Calculated properties

## ordered In₀.₂₅Al₀.₇₅As in Pmmm, orthorhombic
r²SCAN results
near-Fermi-level density of states (DOS, window half-width ≈ 0.4 eV): 0.389 states/eV per atom

## HfZr2N2 in Immm
r²SCAN results
compression modulus: 200 GPa

## barium hafnium oxide (Ba₄Hf₃O₁₀) in I4/mmm, tetragonal, -2% uniaxial strain along [001]
HSE results
calculated minimum direct energy gap: 5.204 eV
E_strain: 4.742 meV/atom
uniaxial stress (tension positive): -4.953 GPa

## BaCdS₂O₈ in R-3, rhombohedral
GGA-PBEsol results
mean atomic volume: 13.4 A^3/atom

## PtAuPb2 in P-3m1
WC results
mean atomic volume: 23.5 A^3/atom

## titanium cobalt silicide (TiCo₂Si₆) in P-3m1, trigonal
PET-OMat-S (machine-learned potential) results
elastic constant C44: 99.45 GPa
Poisson's ratio from the Hill-averaged bulk and shear moduli: 0.304
polycrystalline P-wave velocity: 7.164 km/s
transverse elastic wave velocity in the polycrystal: 3.803 km/s
Debye temperature (elastic): 523.2 K

## L12 Ni3Sn in Pm-3m, +1% biaxial strain in the (001) plane, other dimensions held
OFR2 results
remark: doubtful: the average over energy may be far from the value at the Fermi level itself, and can even change the other way
near-Fermi-level density of states (DOS, window half-width ≈ 0.2 eV): 0.702 states/eV per atom

## alpha-V2O5 in Pmmn, +1.5% shear strain between [001] and [010]
rSCAN results
directionally averaged hole effective mass (harmonic mean): 2.512 mₑ

## intermetallic Ni₂PdAl in P4/mmm, tetragonal, on the lattice of PdPt2Al
WC results
calculated E_gap: 0.00 eV

## Sr₃HfGeO₇ in I4mm, tetragonal
r²SCAN results
conduction-band effective mass: 0.54 mₑ

## cesium rubidium rhodium oxide (CsRb₂RhO₄) in I-4m2, tetragonal, -2% uniaxial strain along [001]
CHGNet 0.3.0 (machine-learned potential) results
E_strain: 0.586 meV/atom
uniaxial stress (tension positive): -0.366 GPa

## HgInBr4 in P-1
MACE-MPA-0+D3(BJ) (machine-learned potential) results
shear modulus (VRH average): 5.00 GPa
E_VRH: 12.88 GPa
Poisson's ratio from the Hill-averaged bulk and shear moduli: 0.288

## intermetallic MoNi₄ in R-3m, rhombohedral, on the lattice of MoPd4
GGA-PBEsol results
magnetization M: 0.43 μB per atom

## C₂₀H₁₆Cl₄Cu₄P₄ in P-1, triclinic
r2SCAN+D3(BJ) results
formation enthalpy: -0.09 eV/atom

## intermetallic V₆PtAl in Pm-3, cubic
GGA-PBEsol results
formation enthalpy: -0.33 eV/atom

## intermetallic AuAgNi₂In in R3m, rhombohedral
MACE-MPA-0 (machine-learned potential) results
remark: without LO-TO splitting
top zone-centre optical mode: 205 cm⁻¹